Q: What does r²SCAN give for La2Ru3Al in P6_3/mmc?
A: The width of the hyperbolic frequency range is 0.00 eV and the average interband dielectric loss factor ε″ over the 800–2500 nm band is 54.